Computed values

Na3O4V (P21, no. 4)
functional: r2SCAN, of the electrons alone, at long wavelengths
n: 1.644
optical birefringence: 0.016